DFT results

Within r²SCAN, HfTa3Ga2 [Fmm2, no. 42] is found to have a mean Bader basin volume (Hf) of 14.7 Å³, a mean Bader basin volume (Ta) of 18.3 Å³ and a mean Bader basin volume (Ga) of 17.1 Å³.
Within r²SCAN, KNpB12 [Fm-3m] is found to have a mean Bader basin volume (K) of 15.6 Å³, a mean Bader basin volume (Np) of 20.2 Å³ and a mean Bader basin volume (B) of 9.0 Å³.
Sr2PtZrO6 [Fm-3m, no. 225] was studied in r²SCAN, where its mean Bader basin volume (Sr) equals 16.6 Å³, its mean Bader basin volume (Pt) equals 11.7 Å³, its mean Bader basin volume (Zr) equals 9.5 Å³ and its mean Bader basin volume (O) equals 12.9 Å³.
Within r²SCAN, ThB6 [Pm-3m, no. 221] is found to have a mean Bader basin volume (Th) of 20.3 Å³ and a mean Bader basin volume (B) of 8.2 Å³.